{"formula": "ordered HfIn0.5Al0.5", "sg": "No. 123", "xc": "DFT-r2SCAN", "average interband contribution to Im(ε) in the 800–2500 nm range": 29}
{"formula": "Sc2Co3Cu", "sg": "R-3m", "xc": "DFT-r2SCAN", "Fermi-level density of states [per eV per atom]": 0.54}
{"formula": "Pd3Cu", "sg": "I4/mmm", "xc": "DFT-r2SCAN", "palladium 4d density of states at the Fermi energy per eV per palladium atom": 1.24, "copper 3d density of states at the Fermi energy per eV per copper atom": 0.26}
{"formula": "BaBeCl4", "sg": "No. 11", "xc": "r2SCAN+rVV10", "E_f [eV per atom]": -2.4}
{"formula": "CsAgNiF5", "sg": "No. 74", "xc": "r2SCAN+U", "on-site magnetic moment m_Ag [μB]": -0.51, "on-site magnetic moment m_Ni [μB]": 1.70}
{"formula": "Ti2IrPtCu2In2", "sg": "P-4m2", "xc": "DFT-r2SCAN", "average interband contribution to Im(ε) in the 800–2500 nm range": 18}
{"formula": "triclinic CaSi2O5", "xc": "DFT-r2SCAN", "elastic stiffness C11 [GPa]": 175, "elastic stiffness C12 [GPa]": 72.3, "elastic stiffness C13 [GPa]": 68.1, "elastic stiffness C22 [GPa]": 327, "elastic stiffness C23 [GPa]": 143, "elastic stiffness C33 [GPa]": 303}
{"formula": "Y4GaTeSe2", "sg": "P2/m", "xc": "r2SCAN+rVV10", "yttrium 4d density of states at the Fermi energy per eV per yttrium atom": 0.62, "gallium 4s density of states at the Fermi energy per eV per gallium atom": 0.004, "gallium 4p density of states at the Fermi energy per eV per gallium atom": 0.49, "tellurium 5s density of states at the Fermi energy per eV per tellurium atom": 0.003, "tellurium 5p density of states at the Fermi energy per eV per tellurium atom": 0.075, "selenium 4p density of states at the Fermi energy per eV per selenium atom": 0.068}
{"formula": "ScSe2", "sg": "No. 12", "xc": "DFT-r2SCAN", "elastic stiffness C44 [GPa]": 32.9, "elastic stiffness C55 [GPa]": 41.8, "elastic stiffness C66 [GPa]": 32.6, "elastic stiffness C15 [GPa]": -22.6, "elastic stiffness C25 [GPa]": 0.4, "elastic stiffness C35 [GPa]": -0.7}
{"formula": "KMgInBr6", "sg": "No. 163", "xc": "r2SCAN+rVV10 shifted to the HSE06 gap", "direct absorption onset at α = 1 μm⁻¹ [eV]": 4.16, "calculated absorption onset relative to the band gap [eV]": 0.05, "direct absorption onset at α = 10 μm⁻¹ [eV]": 4.40, "α at 589 nm (direct transitions only) [per μm]": 0.00, "photovoltaic efficiency limit of a 0.5 μm film from direct optical transitions [%]": 0.0}
{"formula": "LiMoSb2O8", "sg": "No. 65", "xc": "DFT-HSE06", "calculated minimum vertical gap between the valence and conduction bands [eV]": 1.09}
{"formula": "Y6C2SeS3", "sg": "No. 12", "xc": "DFT-r2SCAN", "elastic stiffness C11 [GPa]": 202, "elastic stiffness C12 [GPa]": 38.8, "elastic stiffness C13 [GPa]": 51.3, "elastic stiffness C22 [GPa]": 197, "elastic stiffness C23 [GPa]": 71.1, "elastic stiffness C33 [GPa]": 174}
{"formula": "CsNaWS4", "sg": "No. 11", "xc": "r2SCAN+rVV10", "energy offset between the first and second valence bands [eV]": 0.02}
{"formula": "LiTlMoBr6", "sg": "No. 147", "xc": "r2SCAN+U+rVV10", "effective hole mass parallel to the ab plane [m₀]": 4.4, "mh* along c [m₀]": 5.9}
{"formula": "Na4La3YTe8", "sg": "No. 166", "xc": "r2SCAN+rVV10", "Bader partial charge averaged over Na sites [e]": 0.86, "Bader partial charge averaged over La sites [e]": 1.75, "Bader partial charge averaged over Y sites [e]": 1.89, "Bader partial charge averaged over Te sites [e]": -1.32}
{"formula": "Ni5IrTe12", "sg": "No. 12", "xc": "r2SCAN+rVV10", "Te 5p orbital occupancy per atom": 4.2, "occupied Te 5p band centre relative to EF [eV]": -3.54}